DFT results

compound, symmetry, system, theory, remark, result
Co2NiSi4Ti2(11-20) slab, P-3m1, 7.6 Å film, r2SCAN meta-GGA, -, mean NN distance 2.268 Å; z_max − z_min of the slab's atomic positions 5.758 Å; shortest interatomic distance d_min 2.217 Å
Pb5S3Se3Sn, Pmm2, "Cl at the S position (ClS) (site 1 of 3), 1 in 12", DFT (PBEsol), doubtful, substitution energy E_sub -0.57 eV
HfTi3Al2C2, P3m1, "Zr substituting for Ti (site 3 of 3), 1 in 12", r2SCAN+SOC, -, DOS near E_F (about ±0.4 eV) 0.352 states/eV per atom
ordered Zr0.5Ti0.5Sb, P2_1, "neutral Zr-site vacancy (VZr), 32-atom cell", r2SCAN meta-GGA, -, average displacement of first-nearest-neighbor atoms away from the defect site -0.022 Å; largest displacement of a host atom 0.155 Å
Al5CoCu2Ru2, P4mm, "Fe at the Co position (FeCo), 1 in 4", r2SCAN meta-GGA, doubtful, DOS near E_F (about ±0.4 eV) 0.392 states/eV per atom; spin polarisation near the Fermi level 3.87 %; net spin magnetization integrated over the cell 0.217 Bohr magnetons; largest local magnetic moment (spin contribution) 1.162 Bohr magnetons
Co3Ni3Pt2, P-4m2, "Zn at the Co position (ZnCo) (next to 2 Co, 6 Ni and 4 Pt), 1 in 12", r2SCAN meta-GGA, doubtful: it includes the strain energy of another functional's geometry, substitution energy E_sub -0.46 eV
GaAlSeS, P3m1, "sheet, 2 layers", r2SCAN+D3(BJ), -, average electron effective mass 0.55 m₀
Pt4Cu2InGa, I4/mmm, -, r2SCAN meta-GGA, -, formation energy from the elements -0.45 eV/atom
CdN2Si(010) slab, Pna2_1, 13.3 Å film, HSE06 hybrid DFT, -, VBM depth below vacuum 6.18 eV
Mo2N4NbTi(11-20) slab, P-6m2, 4.3 Å film, HISS, doubtful: it includes the strain energy of another functional's geometry, surface formation energy 2.98 J/m²
LiW15, R-3m, far pair, r2SCAN meta-GGA, -, shortest Li···Li pair distance d_min 5.237 Å
Pt6SiY2(0001) slab, R-3m, 17.3 Å film, mBEEF, -, DOS near E_F (about ±0.2 eV) 0.294 states/eV per atom
MgRh4Se8(001) slab, F-43m, 5.2 Å film, rMS-RPBEl, -, work function 4.84 eV
β-AsCrO4, -, "Mg at the Cr position (MgCr), 1 in 8", OFR2, -, net spin magnetization integrated over the cell 20 Bohr magnetons; largest local magnetic moment (spin contribution) 2.778 Bohr magnetons
La8Sb3SnTe4, R-3m, "neutral La-site vacancy (VLa) (next to 3 Sb and 3 Te), 32-atom cell, from the pure elements", MS1, doubtful: it includes the strain energy of another functional's geometry, E_form 3.03 eV
HfZr3N2, Cmmm, -, optB88-vdW, -, DOS near E_F (about ±0.4 eV) 0.512 states/eV per atom
TiMoFe, Imma, -, MACE-MPA-0 (machine-learned potential), -, volume 14.8 Å³ per atom
F3Y, P-3c1, "neutral Li interstitial (Li_{i}), 24-atom cell", optPBE-vdW, -, net spin magnetization integrated over the cell 1 Bohr magnetons; largest local magnetic moment (spin contribution) 0.249 Bohr magnetons
Co2Ni7Pt2, C2/m, -, optPBE-vdW, -, magnetic moment 0.76 μB per atom
C2N3Nb2Ti3, I4/mmm, -, r2SCAN meta-GGA, -, a-axis length 3.073 Å; length of lattice vector c 21.74 Å
MoN2Zr, P31m, "neutral Mo-site vacancy (VMo) (6-fold site), 36-atom cell, from the pure elements", r2SCAN meta-GGA, -, E_form 3.88 eV
Bi2I2SSe, Pm, "isolated sheet, 1 layer", DFT-LDA, doubtful, CBM depth below vacuum 4.76 eV
SSeW, Pmma, "neutral Se-site vacancy (VSe), 24-atom cell, from the pure elements", vdW-DF3-opt1, doubtful: it includes the strain energy of another functional's geometry, E_form 3.06 eV
CrRh4Ti5(110) slab, P4/mmm, 8.4 Å film, r2SCAN meta-GGA, doubtful, surface formation energy 1.94 J/m²
AgCa4Pd3Zn2, C2, -, optB88-vdW, doubtful: it includes the strain energy of another functional's geometry, formation energy from the elements -0.67 eV/atom
Ca5Pd4Rh(110) slab, P4/mmm, 9.9 Å film, DFT (PBEsol), -, surface formation energy 0.89 J/m²
rhombohedral graphite (C), -, "substitutional Cl dopant (ClC), 3.12% Cl", rVV10, -, computed E_gap (HOMO-LUMO) 0.000 eV
Ba4BO7, P1, far pair, optB86b-vdW, -, net spin magnetization integrated over the cell 1.928 Bohr magnetons; largest local magnetic moment (spin contribution) 0.128 Bohr magnetons
La6RhSb2, P31m, -, HSE06 hybrid DFT, -, DOS near E_F (about ±0.4 eV) 1.006 states/eV per atom
Ge6Os7Sc4, Im-3m, "Mg at the Sc position (MgSc), 1 in 8", r2SCAN meta-GGA, -, a-axis length 8.132 Å; average distance from the dopant site to its 12 nearest neighbors 2.849 Å; ΔV_atom/V_atom -0.196 %
Au3NiPd2Sn6(100) slab, C2/m, 10.8 Å film, HSE06 hybrid DFT, -, DOS near E_F (about ±0.2 eV) 0.397 states/eV per atom
O4Sr5, I4/m, -, r2SCAN+D3(BJ)-ATM, -, volume 19.9 Å³ per atom